At the HSE06 + spin-orbit coupling level, holes in HfCaGeO₅ (C2/c, #15) shows a Seebeck coefficient (1e+18 cm⁻³ doping, 900 K) of 812 uV/K, a Seebeck coefficient (1e+19 cm⁻³ doping, 900 K) of 613 uV/K, a Seebeck coefficient (1e+20 cm⁻³ doping, 900 K) of 415 uV/K and a Seebeck coefficient (1e+21 cm⁻³ doping, 900 K) of 220 uV/K.
According to r²SCAN + spin-orbit coupling, n-type carriers in HfIn₃F₇ (Cm, #8) has a Seebeck coefficient (1e+18 cm⁻³ doping, 900 K) of -657 uV/K, a Seebeck coefficient (1e+19 cm⁻³ doping, 900 K) of -459 uV/K, a Seebeck coefficient (1e+20 cm⁻³ doping, 900 K) of -264 uV/K and a Seebeck coefficient (1e+21 cm⁻³ doping, 900 K) of -101 uV/K.